First-principles data

r2SCAN gives NiSnY2 (space group P2_1/m) a shear modulus G of 35.4 GPa, a Young's modulus of elasticity of 91.6 GPa, a Poisson ratio of 0.30, a calculated density of 6.11 g/cm^3, an inverse volume compressibility of 74.0 GPa and an A^U of 1.5.

r2SCAN+rVV10 predicts that Al2Br7K (space group P2_1/c) has a shear modulus G of 4.7 GPa, a Young's modulus of elasticity of 12.3 GPa, a Poisson ratio of 0.31, a calculated density of 3.27 g/cm^3, an inverse volume compressibility of 10.4 GPa and an A^U of 0.97.

r2SCAN+rVV10 gives C9H8BrNO2 (space group P-1) a shear modulus G of 5.4 GPa, a Young's modulus of elasticity of 14.3 GPa, a Poisson ratio of 0.34, a calculated density of 1.91 g/cm^3, an inverse volume compressibility of 12.9 GPa and an A^U of 8.1.

r2SCAN+U gives LiMnAsO4 (space group Pnma) a shear modulus G of 41.0 GPa, a Young's modulus of elasticity of 106 GPa, a Poisson ratio of 0.29, a calculated density of 4.10 g/cm^3, an inverse volume compressibility of 82.9 GPa and an A^U of 0.22.

r2SCAN+rVV10 gives BaRbSb (space group P6_3/mmc) a shear modulus G of 16.2 GPa, a Young's modulus of elasticity of 40.0 GPa, a Poisson ratio of 0.23, a calculated density of 4.82 g/cm^3, an inverse volume compressibility of 24.8 GPa and an A^U of 0.18.

r2SCAN predicts that EuH6IrK (space group F-43m) has a shear modulus G of 21.3 GPa, a Young's modulus of elasticity of 54.0 GPa, a Poisson ratio of 0.27, a calculated density of 5.71 g/cm^3, an inverse volume compressibility of 38.7 GPa and an A^U of 0.01.

r2SCAN predicts that Ru5YZr4 (space group P4/mmm) has a shear modulus G of 81.2 GPa, a Young's modulus of elasticity of 210 GPa, a Poisson ratio of 0.30, a calculated density of 8.95 g/cm^3, an inverse volume compressibility of 171 GPa and an A^U of 0.49.

r2SCAN+rVV10 gives La3Sb2Se (space group P-3m1) a shear modulus G of 35.2 GPa, a Young's modulus of elasticity of 88.9 GPa, a Poisson ratio of 0.26, a calculated density of 6.29 g/cm^3, an inverse volume compressibility of 62.2 GPa and an A^U of 1.7.

r2SCAN+rVV10 gives C18H20Au2N8 (space group P-1) a shear modulus G of 6.9 GPa, a Young's modulus of elasticity of 18.2 GPa, a Poisson ratio of 0.32, a calculated density of 2.63 g/cm^3, an inverse volume compressibility of 14.2 GPa and an A^U of 6.9.

r2SCAN predicts that Rh9V2W (space group R-3m) has a shear modulus G of 153 GPa, a Young's modulus of elasticity of 389 GPa, a Poisson ratio of 0.28, a calculated density of 12.3 g/cm^3, an inverse volume compressibility of 289 GPa and an A^U of 0.14.

r2SCAN gives Ga3Mg2Ru (space group R-3m) a shear modulus G of 62.7 GPa, a Young's modulus of elasticity of 157 GPa, a Poisson ratio of 0.25, a calculated density of 6.06 g/cm^3, an inverse volume compressibility of 103 GPa and an A^U of 0.61.

r2SCAN predicts that O6SeSr3 (space group P2_1/c) has a shear modulus G of 51.6 GPa, a Young's modulus of elasticity of 135 GPa, a Poisson ratio of 0.31, a calculated density of 5.25 g/cm^3, an inverse volume compressibility of 119 GPa and an A^U of 0.97.